Simulation summary

Task: estimate the HSE06 result for Ga on Si's site next to interstitial C in 4H-SiC (P63mc) (4H polytype, charge 0, spin 1/2, on the quasi-cubic site of Si, about Cs symmetry, nucleus: Si with 4 C at 1.79 to 1.86 Å, 1.79 Å from the atom with the most spin, mean of 2 alike) (remark: the isotropic part lacks core polarization).
Answer: smallest-magnitude principal value of the ²⁹Si hyperfine tensor -73.1 MHz, middle principal silicon-29 HFC value by magnitude -73.9 MHz and silicon-29 hyperfine interaction along the principal axis of strongest coupling -108 MHz

Task: estimate the HSE06 result for Reᵢ in diamond cubic silicon (charge 0, spin 1/2, about D2 symmetry, nucleus: Si with 4 Si at 2.35 to 2.36 Å, 4.5 Å from the atom with the most spin, mean of 4 alike, the higher in axial coupling's size of 2 such) (remark: the isotropic part lacks core polarization).
Answer: smallest-magnitude principal value of the ²⁹Si hyperfine tensor -22.9 MHz, middle principal silicon-29 HFC value by magnitude -23.5 MHz and silicon-29 hyperfine interaction along the principal axis of strongest coupling -25.3 MHz